Al₃Ir (P6₃/mmc), substitutional cobalt on the aluminum site (11-fold site), 4.17% Co doping
functional: r²SCAN-L
density of states within about 0.4 eV of the Fermi level: 0.215 states/eV per atom

InLa₃O₃ (C2/m), neutral oxygen-site vacancy (site 3 of 3), supercell of 28 atoms
functional: r²SCAN
mean outward shift of the defect site's first shell of neighbours: 0.129 Å
largest shift of a host atom: 0.187 Å

Al₂Cu₃ (R3̄m), (101̄1) facet, slab thickness = 9.3 Å
functional: PBEsol
surface energy: 1.4 J/m2

As₄Ca₂Cu₃Mg (P4̄m2), substitutional zinc on the copper site (4-fold site), sublattice concentration 1/12
functional: HSE06
density of states within about 0.4 eV of the Fermi level: 0.093 states/eV per atom

ZrF4 (P21/c), (001) surface, 7.7 Å film
functional: sX-LDA
electron affinity: 5.3 eV

C₄NZr₅ (C2/m), neutral zirconium-site vacancy (site 1 of 3), 30-atom host supercell, chemical potentials taken from the elemental phases
functional: r²SCAN+SOC
formation energy: 9.5 eV

C₄Cr₇O₄V (Cm)
functional: PBEsol
remark: doubtful: the cells may be in different spin or electronic states, so their differences needn't come from the stated change
volume: 9 Å³/atom

AlAsCaO (P6₃mc), (112̄0) facet, slab thickness = 3.9 Å
functional: SevenNet-l3i5 (machine-learned potential)
surface energy: 0.6 J/m2

Mg₄STe₃ (Pmm2), substitutional arsenic on the sulfur site, sublattice concentration 1/4
functional: PBEsol
net spin moment of the cell: 1 μB
largest spin moment on one atom: 0.386 μB

CuGaSi₂Sr (I4̄m2)
functional: mBEEF
density of states within about 0.2 eV of the Fermi level: 0.175 states/eV per atom

F₆K₂NaZn (Fm3̄m), (110) facet, slab thickness = 8.8 Å
functional: r²SCAN
mean distance to the nearest neighbour: 2.122 Å
distance between the film's outermost nuclei: 8.215 Å
shortest distance between two atoms: 1.876 Å

Cu₂Pt₃ (P4/m), neutral platinum-site vacancy (next to 6 Cu and 6 Pt), Pt-rich case, periodic cell with 30 atoms
functional: PET-MAD-S 1.6 (machine-learned potential)
formation energy: 1.4 eV

NiRuSi₂Sr (I4̄m2)
functional: r²SCAN
lattice constant a: 4.018 Å
lattice constant c: 10.83 Å
density: 5.766 g/cm³
mean distance to the nearest neighbour: 2.512 Å
shortest distance between two atoms: 2.335 Å

Ba₂O₉V₃ (P2₁)
functional: PBEsol
remark: doubtful: differences from other cells or methods may come from unequal k-meshes, smearings or other settings
largest spin moment on one atom: 0.713 μB

Ge₂Si (C222₁), substitutional bismuth on the germanium site (site 2 of 3), sublattice concentration 1/32
functional: BEEF-vdW
remark: doubtful: it includes the strain energy of another functional's geometry
substitution energy: 1.2 eV

Mo₄W₃ (I4/mmm), neutral tungsten-site vacancy (next to 8 Mo), W-rich case, periodic cell with 35 atoms
functional: MACE-MPA-0 (machine-learned potential)
formation energy: 2.9 eV

MgCd2ZnSe4 (Pm), neutral Se vacancy (next to 1 Cd, 1 Mg and 2 Zn), 32-atom cell
functional: HSE06
mean outward shift of the defect site's first shell of neighbours: -0.033 Å
largest shift of a host atom: 1.061 Å

AuC₂K (P4/mmm), (110) facet, slab thickness = 14.9 Å
functional: BEEF-vdW
calculated smallest direct gap: 2.076 eV

Ba₃Ga₂In₂O₁₀Sr (P1)
functional: r²SCAN
remark: doubtful
hole mass (harmonic mean over directions): 0.715 m_e

LaLi₂NaP₂ (P3̄m1)
functional: BLYP+D3
calculated smallest direct gap: 1.163 eV

Bi₂Ti (Fddd)
functional: PET-MAD-S 1.6 (machine-learned potential)
volume: 25 Å³/atom

GaO (Immm), (010) facet, slab thickness = 7.9 Å
functional: PBEsol+D3
electron affinity: 3.4 eV

Ga₂I₆Sn (R3)
functional: rVV10
elastic constant C13: 7.77 GPa
elastic constant C33: 21.56 GPa
elastic constant C44: 5.65 GPa
Poisson's ratio (Hill average): 0.294

Ni8InSn2 (Immm)
functional: HISS
density of states within about 0.4 eV of the Fermi level: 0.462 states/eV per atom

YbAl2 (Fd-3m), neutral O interstitial, 24-atom cell, Yb-rich
functional: r²SCAN+D3(BJ)-ATM
formation energy: -3.8 eV

α-PbO2-type GeO₂, substitutional sodium on the germanium site, sublattice concentration 1/16
functional: HSE06
remark: doubtful: it includes the strain energy of another functional's geometry
substitution energy: 8.1 eV

BaCaZnAs2 (Cmc21), (110) surface, 8.4 Å film
functional: PBEsol
surface energy: 0.9 J/m2

monoclinic OTi
functional: optB86b-vdW
remark: doubtful: the average over energy may be far from the value at the Fermi level itself, and can even change the other way
density of states within about 0.4 eV of the Fermi level: 0.447 states/eV per atom

Ge₂In₄Sr₃ (C2/m), (010) facet, slab thickness = 6.9 Å
functional: BEEF-vdW
work function: 3.6 eV

Al₅As₄InP₂ (P3m1)
functional: r²SCAN
lattice constant a: 4.012 Å
lattice constant c: 19.71 Å

InSc (P4/mmm)
functional: PBEsol
density of states within about 0.4 eV of the Fermi level: 0.866 states/eV per atom

antifluorite CMg₂, substitutional rhodium on the magnesium site, 3.85% Rh doping
functional: PBEsol
remark: doubtful: the cell's symmetry or starting geometry may have kept it from a lower structure
net spin moment of the cell: 2.916 μB
largest spin moment on one atom: 0.963 μB